formula & space group & system & theory & remark & result & experiment \\
\hline
Hf2ZrS6 & P-3m1 & +4.5% shear strain between [11-20] and [1-100] & LDA & - & directionally averaged hole effective mass (harmonic mean) 0.586 m0 & - \\
Pb4Sn2Bi2O13 & Imm2 & - & optB88-vdW & - & directionally averaged hole effective mass (harmonic mean) 1.768 m0 & - \\
2H-silicon carbide & - & -1% uniaxial strain along [0001] & PBEsol & - & directionally averaged hole effective mass (harmonic mean) 0.619 m0; E_strain 1.770 meV/atom; uniaxial tensile stress (negative in compression) -5.421 GPa & unstrained SiC (α, hexagonal, P63mc): hole mass = 1 m_e \\
Ag2S4SrZr & Cmm2, no. 35 & - & r2SCAN & - & directionally averaged hole effective mass (harmonic mean) 0.803 m0; G_VRH 25.28 GPa; polycrystalline Young's modulus (Hill) 66.02 GPa & - \\
AuRbSe & Cmcm, no. 63 & +1.6% biaxial strain in the (100) plane & PBEsol & - & directionally averaged hole effective mass (harmonic mean) 0.756 m0; E_strain 1.727 meV/atom; mean in-plane normal stress in the tension-positive convention 0.537 GPa & - \\
BAs (boron arsenide) & F-43m, no. 216 & on the lattice of BP & PBEsol & - & directionally averaged hole effective mass (harmonic mean) 0.229 m0 & - \\
Al2ClN & - & two-dimensional (2D) nanosheet & PBE & - & directionally averaged hole effective mass (harmonic mean) 1.225 m0 & - \\
SbScTe3 & P3m1, no. 156 & - & PBE+D3(BJ) & - & directionally averaged hole effective mass (harmonic mean) 0.724 m0 & - \\
Li2NbO6Ta & C2, no. 5 & - & PBEsol & - & directionally averaged hole effective mass (harmonic mean) 1.570 m0 & - \\
CdMgO3Zn & Cm, no. 8 & - & LDA & - & directionally averaged hole effective mass (harmonic mean) 0.469 m0 & - \\
BaSrTi2O6 (BST50) & Amm2, no. 38 & on the lattice of BaSrHf2O6 & r2SCAN+rVV10 & - & directionally averaged hole effective mass (harmonic mean) 1.405 m0 & - \\
Ba4ZrTiSn2O12 & I4/mmm & - & PBEsol & doubtful & directionally averaged hole effective mass (harmonic mean) 1.219 m0 & - \\
GeSb3ScTe7 & P3m1, no. 156 & - & rev-vdW-DF2 & - & directionally averaged hole effective mass (harmonic mean) 0.128 m0 & - \\
rock-salt strontium selenide & Fm-3m, no. 225 & +2% biaxial strain in the (001) plane & GLLB-SC & - & directionally averaged hole effective mass (harmonic mean) 0.538 m0 & - \\
Mg3SSeTe & P3m1, no. 156 & at 0.5 GPa & PBE & - & directionally averaged hole effective mass (harmonic mean) 0.469 m0 & - \\
Ba2O6SnTi & P4mm, no. 99 & +3% shear strain between [001] and [100] & GLLB-SC & doubtful & directionally averaged hole effective mass (harmonic mean) 1.443 m0 & - \\